Crystal	Space group	System	Functional	Remark	Result
neutral complex [Ni(C7H3NO4)(H2O)3] in water	-	octahedral, triplet, ligand bound by 2 carboxyl O and 1 ring N; ligand, in any protonation state: dipicolinate	B3LYP-D4/C-PCM with 12 explicit outer waters	-	mean length of the bonds between Ni and the ligand's endocyclic N 1.994 angstrom; mean nickel–carboxyl oxygen bond length 2.130 angstrom; mean Ni–O(aqua) distance 2.093 angstrom; number of solute–H···OH₂ hydrogen bonds to the outer waters 6; number of HOH···solute hydrogen bonds from the outer waters 5
gaseous WH4⁻	-	quartet, anion of: tungsten tetrahydride	ωB97X-D3(BJ)	-	Hirshfeld atomic charge of W -0.14 e; Hirshfeld (stockholder) charge of each H atom -0.22 e; Hirshfeld ρ_s(W) 2.81; Hirshfeld ρ_s per H atom 0.05
Li-Pt-Al compound LiPtAl2	Fm-3m	DFT-r2SCAN optimised crystal structure	LAK	-	product of bulk resistivity and electron mean free path, ρ₀λ, for constant mean free path 10.7 ×10⁻¹⁶ Ω m²
diamond cubic Si	Fd-3m	interstitial Cd, charge +1, spin 1/2, about Td symmetry, nucleus: Si with 4 Si at 2.36 Å, 7.08 Å from the atom with the most spin, mean of 4 alike	PBEsol on HSE06 geometries	this charge is never the stable one; probably depends on the cell's size; the isotropic part lacks core polarization	Fermi-contact hyperfine coupling a for silicon-29 -4.79 MHz; A_dip(²⁹Si) (A∥ = A_iso + 2A_dip) -0.02 MHz
diamond-cubic germanium	Fd-3m	substitutional Be, q = -2	hybrid DFT (HSE06)	from a small supercell, whose images affect the defect strongly	Be self-force constant (same in all directions) 8.9 eV/Å²
gaseous Si(OH)2(OEt)2	-	name: diethoxydihydroxysilane	B2GP-PLYP-D3(BJ)//ωB97X-D3(BJ)	not checked against measurements	vertical ionization energy 10.31 eV; adiabatic ionization energy 9.62 eV
aqueous cleavage of the In-O bond of In(OH)2(H2O)-OGa(OH)2(H2O) (a cluster model of an oxide of In, Ga, Zn or Sn, such as IGZO or ITO) by HF2⁻	-	3 additional explicit water molecules, 1 M etchant, pathway in which the metal first binds the incoming group	LC-ωPBE-D3(BJ)/SMD//B3LYP-D4	this method missed its lab check; includes the metal's uptake of water; the metal may hold too few waters; forms with a further bridge, which can be much lower, were left out	Gibbs free energy of association of the separated reactants into the reactant complex at 25 °C -50.5 kJ/mol; ΔG(TS1) vs. separated reactants (In-F forms, In-O breaks, 25 °C) -16.8 kJ/mol; ΔG of the first intermediate (bond unbroken, new non-aqua ligand on the metal) vs. separated reactants at 25 °C -63.7 kJ/mol; Gibbs energy at 25 °C of the second transition state, where the indium–fluorine bond forms, referenced to infinitely separated reactants -30.5 kJ/mol; Gibbs free energy of the second intermediate (bond intact, new non-water ligand on the metal) relative to the separated reactants at 25 °C -70.9 kJ/mol; free energy at 25 °C of the third activated complex (cleavage of the In-O bond) with the separated reactants taken as zero -29.0 kJ/mol
Al-W compound Al5W	P6_322	randomly placed W atoms on Al sites, c = 6.2/100 per lattice site, or 8% relative to Al sites only	LDA on PBEsol geometries	-	electronic density of states at the Fermi energy, N(E_F) 0.30 states/(eV atom)
Ti5Si3	P63/mcm	interstitial Si	DFT (PBEsol)	not checked against measurements	effective formation energy at 300 °C and exact stoichiometry 1.45 eV
wurtzite gallium(III) nitride	P6_3mc	F substituting for N complexed with a H interstitial defect, lowest-energy structure taken separately for each charge	hybrid DFT (HSE06)	not checked against measurements	change in defect formation energy at -1.5% volumetric strain under hydrostatic deformation, charge state +1, Fermi level at the VBM 171 meV; change in defect formation energy at +1.5% volumetric strain under hydrostatic deformation, charge state +1, Fermi level at the VBM -169 meV; formation enthalpy change of the defect in charge state +1 with -2% equibiaxial strain in the (001) plane, Fermi energy at the valence-band edge 339 meV; formation enthalpy change of the defect in charge state +1 with +2% equibiaxial strain in the (001) plane, Fermi energy at the valence-band edge -257 meV; ΔE_form (-1% strain, uniaxial stress ∥ [100], q = +1, E_F at VBM, most stable orientation) 40 meV; ΔE_form (+1% strain, uniaxial stress ∥ [100], q = +1, E_F at VBM, most stable orientation) -69 meV
bare wurtzite ZnO(10-10)	-	reaction Zn* + H(Me2amd)(g) → Zn(Me2amd)* + H* (on O) (Me2amd = N,N'-dimethylacetamidinate) at a top Zn atom (originally bonded to 3 O), 1.34 nm² cell	RPBE//r2SCAN+rVV10	not checked against measurements	ΔE_uptake of the ligand -1.06 eV
H2O2 + In(OH)2(NH2)(H2O) → In(OH)2(ONH2)(H2O) + H2O (in water)	-	solutes in molecular (undissociated) form, 1 M in pure water, implicit solvation only	PBE0-D3(BJ)/SMD//B3LYP-D4	checked against only a few measurements	ΔG at 25 °C -73.2 kJ/mol